Computed values

[r2SCAN meta-GGA] a-In–Ga–Zn–O with cation ratio In:Ga:Zn = 1:3:6, O atom (bonded to 1 In, 1 Ga and 1 Zn; 1.71 Å from the defect) at an O vacancy holding two H (charge +2; as one H on metal and a hydroxyl; the missing O was bonded to 4 Zn; nearest metals Zn at 1.8 Å, Zn at 2.1 Å, Zn at 2.7 Å, Zn at 2.9 Å and Ga at 3.5 Å) (remark: such values missed their lab check; a learned potential made the glass): quadrupole coupling C_Q of ¹⁷O = 3.26 MHz, field-gradient asymmetry η = 0.09
[ωB97M-V//ωB97X-D3(BJ)] gas-phase formation of Rh(NH2)3F3 and HF from Rh(NH2)2F4 and NH3 by protonolysis (remark: this method missed its lab check on activation energies; spin-contaminated; part of the path wasn't followed, so the barrier may be higher): activation enthalpy at 298 K (from separated reactants, doublet path) = 109.1 kJ/mol
[PBE0-D3(BJ)/SMD//B3LYP-D4] the aqueous cleavage of the Al-As bond of Al(OH)2(H2O)-AsH2 (a cluster model of AlAs) by HBr, 3 further explicit waters, etchant at 1 mol/L, its parts already together, direct path with no adduct (remark: this method missed its lab check; the change with temperature is unreliable; the metal has fewer neighbors than in many solids, so may react far more easily than its film; the metal may hold too few waters; ωB97M-V's barriers on metals are below measured ones): log10 of the Eyring rate per bond in s⁻¹ (80 °C, 1 mol/L of preassociated etchant) = 7.6
[rev-vdW-DF2] Na adatom on single-layer 1T-PtSe2 (remark: the same calculation in r2SCAN+rVV10 missed its lab check on metal adatoms): adsorption energy from the free atom (negative if bound) = -1.635 eV
[r2SCAN meta-GGA] Mo in bcc W at the Σ = 3 symmetric tilt boundary, GB plane (112), rotation axis [1-10], substitutional at the most compressed W site, one solute per 0.74 nm² (remark: this method missed its lab check): segregation energy from a substitutional site in bulk W (negative if bound) = -0.02 eV
[r2SCAN ΔSCF on r2SCAN+rVV10 geometries] pristine aluminum (111) substrate, C atom (bonded to 3 H and N; C-N 1.45 Å; one of 4 alike) of intact adsorbed Sn(NMe2)4, coverage = 0.91/nm2 (remark: its lab check passed, but had no case like this; partly dissociated, with a bond stretched by over 18%; at best metastable, as a reacted form is lower; the hole is probably overscreened in this small cell; a charge-transfer final state, so the main line may lie higher): core-level C 1s binding energy (from the Fermi level, calibrated to one measured line) = 285.71 eV
[r2SCAN meta-GGA] NbN [#225], isotropic in-plane tensile strain, (110) orientation, out-of-plane lattice spacing optimized (remark: in r2SCAN the structure is unstable, or nearly so, even before it's strained): strain normal to the plane (at 20% biaxial strain) = -12.6 %, strain normal to the plane (at 22% biaxial strain) = -12.9 %, strain normal to the plane (at 24% biaxial strain) = -13.1 %, strain normal to the plane (at 26% biaxial strain) = -13.6 %, strain normal to the plane (at 28% biaxial strain) = -14.3 %, strain normal to the plane (at 30% biaxial strain) = -14.9 %
[r2SCAN meta-GGA] a-In–Ga–Zn–O with cation ratio In:Ga:Zn = 4:1:1, O atom (bonded to 3 In and 1 Zn; 2.71 Å from the defect) at an O vacancy with one H 2.9 Å away (charge -1; as H on metal; the missing O was bonded to 3 In and 1 Zn; the metals nearest to the vacant site are In at 1.9 Å, In at 2.1 Å, Zn at 2.2 Å, In at 2.2 Å and In at 3.6 Å) (remark: such values missed their lab check; a learned potential made the glass; it may ionize in a larger cell; metals trap two of the electrons, and in HSE06 such forms are almost never as stable as charge +1): quadrupole coupling C_Q of ¹⁷O = 4.22 MHz, field-gradient asymmetry η = 0.79